Task: estimate the GGA-PBE result for rosiaite-type lead metaantimonate.
Answer: ΔH_f -1.44 eV atom⁻¹

Task: estimate the MACE-MPA-0 (machine-learned potential) result for Al2NP (space group Pmn21, orthorhombic).
Answer: ΔH_f -0.84 eV atom⁻¹

Task: estimate the GGA-PBEsol result for orthorhombic lithium magnesium nitride.
Answer: ΔH_f -0.73 eV atom⁻¹

Q: What does GGA-PBE give for N3Sc2Y (space group P-3m1, trigonal)?
A: The ΔH_f is -1.81 eV atom⁻¹.